- Nb4GaC3 (space group P63/mmc), (0001) surface: r2SCAN E_surf 2.34 J/m^2
- monoclinic K4Fe3AlO8 (potassium iron aluminum oxide) (space group No. 9): r2SCAN+U E_form -2.03 eV/atom
- orthorhombic Na5BO4 (space group No. 23), (110) surface plane: r2SCAN E_surf 0.52 J/m^2
- monoclinic InMoB2O6 (space group No. 15): r2SCAN average volume per atom 10.3 A^3/atom
- trigonal Nb3Fe8Zn intermetallic (space group No. 156): r2SCAN E_form -0.03 eV/atom
- W2MoO7 (space group P21/c): r2SCAN+U+rVV10 average volume per atom 11.7 A^3/atom
- CrVTe4 (space group P21/c): r2SCAN+rVV10 average volume per atom 25.5 A^3/atom
- orthorhombic Co2NiPt intermetallic (space group No. 63): r2SCAN density 12.86 g/cc, formation energy with respect to competing phases -9 meV atom⁻¹, energy of cohesion 5.06 eV/atom, D(EF) 0.61 per eV per atom
- orthorhombic Ag2HfO3 (silver hafnium oxide) (space group No. 71): r2SCAN E_form -1.84 eV/atom
- trigonal MnRu2O6 (manganese ruthenium oxide) (space group No. 162): r2SCAN+U, by a search for non-collinear orders net magnetisation with non-collinear spins allowed 1.00 μB per formula unit
- SnNbO3 (space group Fd-3m): r2SCAN+rVV10 total magnetic moment per atom 0.02 Bohr magnetons per atom
- orthorhombic U3N5 (uranium nitride) (space group No. 63): r2SCAN E_form -1.56 eV/atom
- delafossite TaCuN2: r2SCAN total magnetic moment per atom 0.00 Bohr magnetons per atom
- orthorhombic TiMnGe2 (titanium manganese germanide) (space group No. 55): r2SCAN G 80 GPa, tensile modulus 194 GPa
- monoclinic AlRhO3 (aluminum rhodium oxide) (space group No. 12): r2SCAN+U total magnetic moment per atom 0.00 Bohr magnetons per atom
- orthorhombic Ru3Au5 intermetallic (space group No. 65): r2SCAN density 16.32 g/cc, formation energy with respect to competing phases 399 meV atom⁻¹, energy of cohesion 4.10 eV/atom, D(EF) 0.62 per eV per atom